DFT results

[SCAN] CdSc2S4 (space group I-4), with the lattice vectors of CdAl2S4: average electron effective mass = 2.10 m₀
[SevenNet-0 (machine-learned potential)] ordered Ba0.5Sr0.5TiO3 (space group Pmm2): formation energy per atom = -3.16 eV atom⁻¹